First-principles data

crystal & symmetry & functional & result \\
\hline
SrFeIrP$_{2}$ & I$\bar{4}$m2 & DFT (r2SCAN) & average volume of strontium atoms by Bader partitioning 18.5 Å^3; average volume of iron atoms by Bader partitioning 11.5 Å^3; average volume of iridium atoms by Bader partitioning 20.1 Å^3; average volume of phosphorus atoms by Bader partitioning 20.3 Å^3 \\
SrPd4Si2 & P42/mnm & DFT (r2SCAN) & average volume of strontium atoms by Bader partitioning 16.6 Å^3; average volume of palladium atoms by Bader partitioning 18.4 Å^3; average volume of silicon atoms by Bader partitioning 14.3 Å^3 \\
monoclinic samarium molybdate & - & DFT (r2SCAN) & average volume of samarium atoms by Bader partitioning 14.9 Å^3; average volume of molybdenum atoms by Bader partitioning 9.7 Å^3; average volume of oxygen atoms by Bader partitioning 14.7 Å^3 \\
ThWO$_{4}$(TeO$_{3}$) & P2$_{1}$/c & DFT (r2SCAN) & average volume of thorium atoms by Bader partitioning 17.3 Å^3; average volume of tungsten atoms by Bader partitioning 9.2 Å^3; average volume of tellurium atoms by Bader partitioning 16.1 Å^3; average volume of oxygen atoms by Bader partitioning 13.3 Å^3 \\
NaNi$_{2}$IO$_{6}$ & R3 & r2SCAN+U & average volume of sodium atoms by Bader partitioning 7.3 Å^3; average volume of nickel atoms by Bader partitioning 9.3 Å^3; average volume of iodine atoms by Bader partitioning 8.6 Å^3; average volume of oxygen atoms by Bader partitioning 12.8 Å^3 \\
NiPt$_{3}$Al & Cmcm & DFT (r2SCAN) & average volume of nickel atoms by Bader partitioning 10.2 Å^3; average volume of platinum atoms by Bader partitioning 18.3 Å^3; average volume of aluminum atoms by Bader partitioning 4.7 Å^3 \\
Sr5BiP2 & I4/mcm & r2SCAN+rVV10 & average volume of strontium atoms by Bader partitioning 22.3 Å^3; average volume of bismuth atoms by Bader partitioning 62.6 Å^3; average volume of phosphorus atoms by Bader partitioning 39.0 Å^3 \\
CsRuS$_{2}$ & C2/m & r2SCAN+rVV10 & average volume of cesium atoms by Bader partitioning 35.1 Å^3; average volume of ruthenium atoms by Bader partitioning 17.1 Å^3; average volume of sulfur atoms by Bader partitioning 28.5 Å^3 \\
La$_{2}$AlVO$_{6}$ & P2$_{1}$/c & r2SCAN+U & average volume of lanthanum atoms by Bader partitioning 17.1 Å^3; average volume of aluminum atoms by Bader partitioning 3.1 Å^3; average volume of vanadium atoms by Bader partitioning 7.5 Å^3; average volume of oxygen atoms by Bader partitioning 11.8 Å^3 \\
Cu$_{6}$Au$_{2}$Ga & C2/m & DFT (r2SCAN) & average volume of copper atoms by Bader partitioning 12.0 Å^3; average volume of gold atoms by Bader partitioning 19.1 Å^3; average volume of gallium atoms by Bader partitioning 12.6 Å^3 \\
RbScO2 & R-3m & DFT (r2SCAN) & average volume of rubidium atoms by Bader partitioning 20.5 Å^3; average volume of scandium atoms by Bader partitioning 8.7 Å^3; average volume of oxygen atoms by Bader partitioning 14.7 Å^3 \\
BaMnCl$_{5}$ & Cc & r2SCAN+U+rVV10 & average volume of barium atoms by Bader partitioning 26.9 Å^3; average volume of manganese atoms by Bader partitioning 9.9 Å^3; average volume of chlorine atoms by Bader partitioning 27.4 Å^3 \\
Zn$_{4}$(P$_{2}$Se$_{6}$)$_{3}$ & C2/m & r2SCAN+rVV10 & average volume of zinc atoms by Bader partitioning 14.4 Å^3; average volume of phosphorus atoms by Bader partitioning 15.0 Å^3; average volume of selenium atoms by Bader partitioning 31.6 Å^3 \\
TlCaAsI$_{6}$ & P312 & r2SCAN+rVV10 & average volume of thallium atoms by Bader partitioning 32.9 Å^3; average volume of calcium atoms by Bader partitioning 14.5 Å^3; average volume of arsenic atoms by Bader partitioning 18.5 Å^3; average volume of iodine atoms by Bader partitioning 50.3 Å^3 \\
C$_{20}$H$_{11}$Cl$_{2}$F$_{3}$N$_{4}$ & P$\bar{1}$ & r2SCAN+rVV10 & average volume of carbon atoms by Bader partitioning 10.0 Å^3; average volume of hydrogen atoms by Bader partitioning 6.6 Å^3; average volume of nitrogen atoms by Bader partitioning 16.5 Å^3; average volume of chlorine atoms by Bader partitioning 29.7 Å^3; average volume of fluorine atoms by Bader partitioning 15.6 Å^3 \\
LuRu & Pm$\bar{3}$m & DFT (r2SCAN) & average volume of lutetium atoms by Bader partitioning 13.6 Å^3; average volume of ruthenium atoms by Bader partitioning 22.7 Å^3 \\
FePdAgAu & P4mm & DFT (r2SCAN) & average volume of iron atoms by Bader partitioning 10.9 Å^3; average volume of palladium atoms by Bader partitioning 16.7 Å^3; average volume of silver atoms by Bader partitioning 15.9 Å^3; average volume of gold atoms by Bader partitioning 18.8 Å^3 \\
Sc$_{6}$CuZn$_{5}$ & Cmmm & DFT (r2SCAN) & average volume of scandium atoms by Bader partitioning 12.2 Å^3; average volume of copper atoms by Bader partitioning 23.9 Å^3; average volume of zinc atoms by Bader partitioning 24.4 Å^3 \\
Zr$_{2}$CN & P4/mmm & DFT (r2SCAN) & average volume of zirconium atoms by Bader partitioning 11.4 Å^3; average volume of carbon atoms by Bader partitioning 14.4 Å^3; average volume of nitrogen atoms by Bader partitioning 13.0 Å^3 \\
Rb$_{2}$BeSe$_{2}$ & Ibam & r2SCAN+rVV10 & average volume of rubidium atoms by Bader partitioning 29.0 Å^3; average volume of beryllium atoms by Bader partitioning 2.6 Å^3; average volume of selenium atoms by Bader partitioning 41.8 Å^3 \\
C8H6BrNS & P212121 & r2SCAN+rVV10 & average volume of carbon atoms by Bader partitioning 10.3 Å^3; average volume of hydrogen atoms by Bader partitioning 6.1 Å^3; average volume of nitrogen atoms by Bader partitioning 21.5 Å^3; average volume of sulfur atoms by Bader partitioning 25.4 Å^3; average volume of bromine atoms by Bader partitioning 35.4 Å^3 \\
La$_{2}$PdGa$_{12}$ & P4/nbm & DFT (r2SCAN) & average volume of lanthanum atoms by Bader partitioning 22.9 Å^3; average volume of palladium atoms by Bader partitioning 19.7 Å^3; average volume of gallium atoms by Bader partitioning 19.0 Å^3 \\
Ba$_{2}$AuGe$_{3}$ & Fmmm & DFT (r2SCAN) & average volume of barium atoms by Bader partitioning 28.1 Å^3; average volume of gold atoms by Bader partitioning 30.2 Å^3; average volume of germanium atoms by Bader partitioning 26.9 Å^3 \\
ErMgSn & I4/mmm & DFT (r2SCAN) & average volume of erbium atoms by Bader partitioning 19.1 Å^3; average volume of magnesium atoms by Bader partitioning 10.0 Å^3; average volume of tin atoms by Bader partitioning 45.0 Å^3 \\